tantalum nickel sulfide in Cmcm by r2SCAN+rVV10 => quadrupole coupling size (Ta) 482 MHz, highest NQR line (Ta) 98.5 MHz
SrZnSbBr in R3̄m by r2SCAN+rVV10 => quadrupole coupling size (Zn) 3.05 MHz, highest NQR line (Zn) 0.916 MHz, field gradient Vzz (Sb) -6.72 ×10²¹ V/m², field gradient's asymmetry (Sb) 0.00, quadrupole coupling size (Sb) 88.2 MHz, highest NQR line (Sb) 26.5 MHz
Hf₂Ti₄In₂N in I4/mmm by DFT (r2SCAN) => quadrupole coupling size (Ti) 47.5 MHz, highest NQR line (Ti) 10.2 MHz, field gradient Vzz (In) -1.80 ×10²¹ V/m², field gradient's asymmetry (In) 0.62, quadrupole coupling size (In) 33.6 MHz, highest NQR line (In) 5.43 MHz
Th₂ScNi₂ in P4/mbm by DFT (r2SCAN) => quadrupole coupling size (Sc) 2.00 MHz, highest NQR line (Sc) 0.429 MHz, field gradient Vzz (Ni) 5.40 ×10²¹ V/m², field gradient's asymmetry (Ni) 0.71, quadrupole coupling size (Ni) 21.2 MHz, highest NQR line (Ni) 11.4 MHz
SrNiAs in P6̄m2 by DFT (r2SCAN) => quadrupole coupling size (Ni) 2.97 MHz, highest NQR line (Ni) 1.49 MHz, field gradient Vzz (As) -1.84 ×10²¹ V/m², field gradient's asymmetry (As) 0.00, quadrupole coupling size (As) 13.8 MHz, highest NQR line (As) 6.90 MHz
Mg₂In₂Bi₃ in P1̄ by r2SCAN+rVV10 => quadrupole coupling size (In) 151 MHz, highest NQR line (In) 23.0 MHz
VMoRuPt in Pmmm by DFT (r2SCAN) => quadrupole coupling size (Mo) 0.652 MHz, highest NQR line (Mo) 0.189 MHz, field gradient Vzz (Ru) 2.64 ×10²¹ V/m², field gradient's asymmetry (Ru) 0.69, quadrupole coupling size (Ru) 29.4 MHz, highest NQR line (Ru) 8.19 MHz
ScNiSi in Pnma by DFT (r2SCAN) => quadrupole coupling size (Ni) 9.12 MHz, highest NQR line (Ni) 5.04 MHz, field gradient Vzz (Si) 2.12 ×10²¹ V/m², field gradient's asymmetry (Si) 0.52
Hg₂CrTa₂Se₆ in C2/m by r2SCAN+rVV10 => quadrupole coupling size (Ta) 975 MHz, highest NQR line (Ta) 209 MHz
NbNiP8 in P-31c by DFT (r2SCAN) => quadrupole coupling size (Ni) 0.927 MHz, highest NQR line (Ni) 0.463 MHz
Cs₂NaInBi₂ in Ibam by r2SCAN+rVV10 => quadrupole coupling size (Na) 1.73 MHz, highest NQR line (Na) 0.872 MHz, field gradient Vzz (In) 2.24 ×10²¹ V/m², field gradient's asymmetry (In) 0.01, quadrupole coupling size (In) 41.8 MHz, highest NQR line (In) 6.97 MHz
CsRbKH₃ in P2₁/m by r2SCAN+rVV10 => quadrupole coupling size (Rb) 9.93 MHz, highest NQR line (Rb) 5.07 MHz, field gradient Vzz (K) 1.73 ×10²¹ V/m², field gradient's asymmetry (K) 0.49, quadrupole coupling size (K) 2.52 MHz, highest NQR line (K) 1.31 MHz
KNaAs₃ in Fmmm by r2SCAN+rVV10 => quadrupole coupling size (Na) 1.36 MHz, highest NQR line (Na) 0.678 MHz
TaAsO4 in Pc by DFT (r2SCAN) => quadrupole coupling size (As) 181 MHz, highest NQR line (As) 90.7 MHz
Sr₂Ir₃ZnSi₄ in P4̄m2 by DFT (r2SCAN) => quadrupole coupling size (Zn) 3.34 MHz, highest NQR line (Zn) 1.00 MHz
LaGaSe2 in P21/m by r2SCAN+rVV10 => quadrupole coupling size (Ga) 31.6 MHz, highest NQR line (Ga) 16.1 MHz
ZrTaN₃ in Pnma by DFT (r2SCAN) => quadrupole coupling size (Ta) 1669 MHz, highest NQR line (Ta) 326 MHz
Ca₂YbRuO₆ in P2₁/c by DFT (r2SCAN) => quadrupole coupling size (Ru) 13.7 MHz, highest NQR line (Ru) 3.88 MHz
SrCoSn₂ in Cmcm by DFT (r2SCAN) => quadrupole coupling size (Co) 47.2 MHz, highest NQR line (Co) 10.1 MHz, field gradient Vzz (Sn) 12.5 ×10²¹ V/m², field gradient's asymmetry (Sn) 0.27
KCoScCl₆ in C2 by r2SCAN+U+rVV10 => quadrupole coupling size (Co) 83.4 MHz, highest NQR line (Co) 17.8 MHz, field gradient Vzz (Sc) -0.105 ×10²¹ V/m², field gradient's asymmetry (Sc) 0.80, quadrupole coupling size (Sc) 0.560 MHz, highest NQR line (Sc) 0.112 MHz
La₃PdZn in C2/m by DFT (r2SCAN) => quadrupole coupling size (Zn) 3.50 MHz, highest NQR line (Zn) 0.952 MHz
Ru₂ZrAl in P4/mmm by DFT (r2SCAN) => quadrupole coupling size (Zr) 10.5 MHz, highest NQR line (Zr) 3.16 MHz, field gradient Vzz (Al) 1.03 ×10²¹ V/m², field gradient's asymmetry (Al) 0.00, quadrupole coupling size (Al) 3.66 MHz, highest NQR line (Al) 1.10 MHz
CuInHfSeS₂ in Cmcm by DFT (r2SCAN) => quadrupole coupling size (In) 61.9 MHz, highest NQR line (In) 9.58 MHz, field gradient Vzz (Hf) 11.3 ×10²¹ V/m², field gradient's asymmetry (Hf) 0.04, quadrupole coupling size (Hf) 919 MHz, highest NQR line (Hf) 197 MHz
LaGeSbO₆ in P312 by DFT (r2SCAN) => quadrupole coupling size (Ge) 4.20 MHz, highest NQR line (Ge) 0.700 MHz, field gradient Vzz (Sb) 3.76 ×10²¹ V/m², field gradient's asymmetry (Sb) 0.00, quadrupole coupling size (Sb) 49.4 MHz, highest NQR line (Sb) 14.8 MHz